Computed values

DFT (LDA) gives substitutional P (P_As) in a sheet of arsenic (As) (substituted fraction x = 1/32) (remark: doubtful: the cell's symmetry or starting geometry may have kept it from a lower structure) a calculated gap between the highest occupied and lowest unoccupied levels of 0.186 eV.

SevenNet-0 (machine-learned potential) gives TaNbTeSe7 (P1) an E_f of -0.5 eV per atom.